## a 6-atom W cluster on bare wurtzite ZnO(10-10), lowest form found, unreacted with the surface
r²SCAN+rVV10 results
remark: this method missed its lab check; a larger cell may hold a lower, longer shape; rests on an intact structure that is metastable against reacting with the surface
binding energy per atom relative to isolated adatoms (positive = bound): 2.88 eV
energy to remove one atom from the cluster as an isolated adatom: 3.85 eV
formation energy per atom with respect to bulk metal: 2.74 eV
per-atom atomization energy of the supported cluster, to free atoms and the bare surface: 5.61 eV
binding energy relative to separate adsorbed clusters of 4 and 2 atoms (positive if bound): 4.20 eV
binding energy relative to separate adsorbed clusters of 3 and 3 atoms (positive if bound): 4.61 eV

## polar orthorhombic Hf0.5Zr0.5O2 (space group 29) with cation-site La at 6.25% and compensating O vacancies on 1.56% of the O sublattice, (111) film, ε_xx = ε_yy = +1%, single SQS cell (Hf15Zr15La2O63)
PBEsol results
remark: not checked against measurements
a: 5.289 angstrom
b-axis lattice parameter: 5.082 angstrom
c: 5.120 angstrom

## CN_ads → C_ads + N_ads on Ru(0001) (N precoverage 5.9 nm⁻²), surface cell area 1.02 nm²
rev-vdW-DF2 results
TS C···N distance (bond cleavage): 1.89 angstrom
imaginary frequency of the transition state (magnitude, rigid slab): 537 cm-1
net Bader charge on the adsorbate in the activated complex: -1.02 e
zero-point energy correction to the forward activation energy: -0.06 eV

## hydrogenated amorphous SiC with 42 atomic percent hydrogen (simulated as Si40C44H60), one Xe atom, deepest energy well in a single cell, centered 2.87 Å from the closest atom of the undisturbed matrix, with a closest contact of 2.90 Å between Xe and H
PBE0-D3(BJ) on r²SCAN+rVV10 geometries results
remark: not checked against measurements; the glass is a bond-switching model
E_sol (vs. free gas, < 0 if bound): -0.47 eV

## amorphous 5:1:6 indium-gallium-zinc oxide, In atom (bonded to 5 O; 2.76 Å from the defect) at an O vacancy (charge +2; the missing O was bonded to 1 In, 1 Ga and 1 Zn; nearest metals Zn at 2.4 Å, Ga at 2.7 Å, In at 2.8 Å, Zn at 3.2 Å and Zn at 3.3 Å)
LAK on r²SCAN geometries results
remark: such values missed their lab check, which had only other elements; a learned potential made the glass
indium-115 quadrupolar coupling C_Q: 301 MHz

## zinc blende GaN co-doped with 8.33% Sr and 8.33% Ti on the cation sites, fully relaxed, single Ga40Sr4Ti4N48 SQS
HSE06 on r²SCAN+rVV10 geometries results
remark: not checked against measurements
energy relative to the wurtzite phase: 20.1 meV per formula unit

## an isolated pair of neutral Be and Re atoms, lowest electronic state found, relative to the separate atoms
scalar-relativistic Hartree-Fock results
remark: not checked against measurements
interatomic potential energy U(r) at r = 0.45 Å: 661.2 eV
interatomic potential energy U(r) at r = 0.5 Å: 483.5 eV
interatomic potential energy U(r) at r = 0.6 Å: 274.3 eV

## wurtzite Al0.83Sc0.17N with Y on 4.17% of the cation sites, stress-free, one quasi-random Al38Sc8Y2N48 cell, lowest unconstrained path found for polarization reversal in 48 formula units
r²SCAN+rVV10 results
remark: not checked against measurements
ferroelectric switching energy barrier: 73.7 meV per formula unit

## c-BN, Hf_{B}, charge state +1, free-carrier scattering neglected
r²SCAN + T-matrix and Boltzmann transport results
remark: this method missed its lab check on dopants that give free carriers; the defect's scattering is probably a little low
n_defect for a 10% reduction in κ_L at 300 K: 2.5e+18 per cm³
n_defect for a 50% reduction in κ_L at 300 K: 3.7e+19 per cm³

## amorphous SiO2 surface with an OH density of 4.1 nm⁻², tetrakis(dimethylamido)hafnium adsorbed on a full inhibitor layer of trimethoxy(propyl)silane (bound by Si(nPr)(OMe)3 + H* → SiC5H13O2* + CH4O; 2.8 per nm²), 1.45 nm² supercell
r²SCAN+rVV10 results
remark: one patch of a glass that a learned potential made; the slab has a lower form
d(H_mol···O_inh), shortest: 2.46 angstrom
vertical distance of the precursor's Hf above the undisturbed layer's highest heavy atom: 2.6 angstrom
Bader charge of the adsorbate: 0.02 e

## a single Pt adatom on TiN(111), with a full layer of O in the places of the next N
r²SCAN+rVV10 results
remark: the adatom is metastable, as it's lower once it enters or rearranges the surface; an idealized termination
shortest adatom–O bond length at the global-minimum site: 1.97 angstrom
height above the topmost atom of the clean surface at the most stable adsorption site: 0.93 angstrom
Bader charge at the most stable site: 0.19 e
absolute Hirshfeld spin moment of the adatom at its most stable site: 0.00 μB

## hydroxylated α-Al2O3(0001), with 15.3 bridging OH per nm², Cl atom (bonded to Ga; accepting 2 H bonds from O) of intact adsorbed GaCl, coverage 0.73 per nm²
PBEsol ΔSCF on r²SCAN+rVV10 geometries results
remark: not checked against measurements; partly dissociated, with a bond stretched by over 18%
Cl 2p3/2 core-level shift with respect to Ga-bound Cl in gaseous GaCl: -3.25 eV

## bare W(110) slab, reaction HfCl4 → HfCl3* + Cl* at a full inhibitor layer of 1,3-dimethylimidazol-2-ylidene (bound by IMe → C5H7N2* + ½ H2; 3.4 per nm²), 1.48 nm² supercell
optB88-vdW//r²SCAN+rVV10 results
remark: not checked against measurements; from a constrained structure, not a true saddle; the inhibitors move aside, over an unknown barrier; the top may be a constrained point on the way into the layer
apparent activation energy relative to the separated reactants: -0.05 eV
inhibitor-induced shift in transition-state energy (inhibited minus uninhibited surface, each at its best site): 2.40 eV

## pair of neutral Si and Ru atoms in vacuum, energetically most favorable electronic state identified
scalar-relativistic r²SCAN results
HOMO energy at 1.1 Å: -4.00 eV
HOMO energy at 1.2 Å: -4.19 eV
HOMO energy at 1.3 Å: -3.56 eV
HOMO energy at 1.4 Å: -3.21 eV
HOMO energy at 1.5 Å: -4.14 eV
HOMO energy at 1.6 Å: -4.30 eV

## gas-phase dissociation GaMe2(OSiMe3) → GaMe2 + OSiMe3
PBE0-D3(BJ)//ωB97X-D3(BJ) results
remark: not checked against measurements
BDE(0 K): 4.67 eV

## Mo(NH2)(HI)I2 adsorbed on Mo/N-terminated β-Mo2N(001)
rev-vdW-DF2 results
remark: this method missed its lab check; close to its periodic image, so may depend on the cell's size; some starts fell apart, so it may be short-lived
formation energy (reference phases: Mo(s), HI(g), NH3(g), H2(g)): -5.03 eV